First-principles data

| formula | symmetry | method | remark | result |
|---|---|---|---|---|
| AsCuN2U2 | P63/mmc, #194 | DFT-r2SCAN | - | density 10.53 g/cm3; energy relative to the most stable decomposition products 175 meV/atom; cohesive energy 5.68 eV per atom; D(E_F) 0.49 per eV per atom |
| KO6OsU | F-43m, #216 | DFT-HSE06 | - | HSE06 band gap 1.19 eV |
| AsCrO4 | P-421m, #113 | PET-OMat, Reuss's bound at 300 K (on a structure that the potential relaxed and DFT didn't) | - | Reuss bulk modulus at room temperature from a machine-learning interatomic potential 171 GPa |
| AgGeIO6 | P312 | DFT-r2SCAN | - | E_form -0.74 eV per atom |
| I6Rb2Tc | Fm-3m, #225 | r2SCAN+rVV10 | - | magnetization M 0.00 μ_B/atom |
| Ce2In8Pd | P4/mmm, #123 | DFT-PBE | - | density 7.83 g/cm3; energy relative to the most stable decomposition products -13 meV/atom; cohesive energy 3.25 eV per atom; D(E_F) 1.19 per eV per atom |
| SrGaCl | P-3m1 | r2SCAN+rVV10 | - | volume 28.3 Å³ per atom |
| Hf5NiSn3 | P63/mcm, #193 | DFT-r2SCAN | - | density 11.90 g/cm3; energy relative to the most stable decomposition products 36 meV/atom; cohesive energy 5.59 eV per atom; D(E_F) 0.79 per eV per atom |
| Br2Cl4CsTa | C2/c, #15 | G₀W₀@r2SCAN | - | offset of the lowest direct bandgap above the fundamental bandgap in one-shot GW before excitonic corrections 0.08 eV |
| Na2RuIrO6 | R-3 | r2SCAN+rVV10 | - | E_form -1.31 eV per atom |
| O6RbV2Y | P4/mmm, #123 | r2SCAN+U | - | density 4.30 g/cm3; energy relative to the most stable decomposition products 19 meV/atom |
| F4SbTl | P21/c, #14 | DFT-r2SCAN | - | calculated E_gap 4.37 eV |
| MnNaO4V | Cmcm, #63 | DFT-PBE | - | maximum magnetic moment on an individual atom 3.89 μB; μ_0M 0.00 T; energetic preference for ferromagnetism over the lowest-lying alternative ordering -28 meV per magnetic atom |
| HfTi4Zr | P6mm, #183 | DFT-r2SCAN | the magnetic order is undecided | magnetization M 0.07 μ_B/atom |
| ErOs3Si2 | Imma, #74 | DFT-PBE | - | density 13.60 g/cm3; D(E_F) 0.96 per eV per atom |
| stannite-type Cu2GeS4Zn | - | DFT-HSE06 | - | magnetization M 0.00 μ_B/atom |